In$_{3}$GaBi$_{4}$ (No. 215) | r2SCAN+rVV10 (remark: doubtful: it includes the strain energy of another functional's geometry) | enthalpy of formation: 0.0 eV per atom
Rb$_{2}$CdSeSO$_{6}$ (No. 166), R-3m ordering, 100% unlike pairs | MACE-MPA-0+D3(BJ) (machine-learned potential) | enthalpy of formation: -1.6 eV per atom
TiNiGe$_{2}$Si$_{2}$ (No. 5) | DFT (PBE) | enthalpy of formation: -0.1 eV per atom
Sb$_{2}$Te$_{3}$ (No. 62) | DFT (LDA) (remark: doubtful: it includes the strain energy of another functional's geometry) | enthalpy of formation: -0.1 eV per atom [experiment: Sb2Te3 (R-3m): formation enthalpy = -13.9 kcal/mol (298 K, EMF)]